Formula  Space group  Case  Functional  Remark  Result
Cs2SCl6  Fm-3m  -  PET-OMAD-S (machine-learned potential)  -  shear modulus (Hill average) 10.72 GPa; Young's modulus (Hill average) 24.92 GPa; elastic constant C11 23.99 GPa; elastic constant C12 6.43 GPa; elastic constant C44 12.26 GPa; Poisson's ratio (Hill average) 0.162
HfSn3Zr4N2  Fmmm  on the lattice of HfTi3Zr4N2  MACE-MPA-0 (machine-learned potential)  -  lowest optical phonon at the zone centre (negative if imaginary) 42.23 cm⁻¹
monoclinic PtLi₂Rb₂O₄  C2/m  with the lattice vectors of K₂Li₂PtO₄  GGA-PBEsol  -  static dielectric constant 9.1
monoclinic HfTe₂  C2/m  -  HSEsol  -  calculated band gap 0.00 eV
tetragonal ScLiO₂  I4̄2d  -  BLYP  -  mean electronic relative permittivity 3.501; long-wavelength refractive index (mean over directions) 1.871; birefringence (extraordinary less ordinary index) 0.098
trigonal HfSn₄S₄Se₆  P3m1  with the lattice vectors of Sn₄GeS₄Se₆  GW (G0W0 from r2SCAN)  -  calculated band gap 1.40 eV
cubic InMg₇  Fm3̄m  -  r2SCAN meta-GGA  -  calculated band gap 0.00 eV
orthorhombic Al₆NbTi  Cmmm  -  LAK  -  density of states within about 0.2 eV of the Fermi level 0.288 states/eV per atom
tetragonal NiCu₅Pt₂  I4/mmm  (100)-plane biaxial strain: -2%  BEEF-vdW  -  energy relative to the unstrained cell 8.392 meV/atom; mean in-plane stress, positive in tension -5.074 GPa
Fe2Rh  Fd-3m  -  r2SCAN meta-GGA  -  net magnetic moment 2.16 μB/atom
In4S2TeSe3  P1  -  r2SCAN meta-GGA  -  mean distance from Se to its 3 nearest neighbours 2.648 Å
trigonal Mo₄Si₂CN  P3̄m1  -  HSE06 hybrid DFT  doubtful: it includes the strain energy of another functional's geometry  formation energy -0.06 eV/atom